First-principles data

| Crystal | Space group | Method | D(E) averaged from about 0.2 eV below to about 0.2 eV above E$_F$ [states/eV per atom] |
|---|---|---|---|
| Ti$_2$Co | I4/mcm | BEEF-vdW | 1.472 |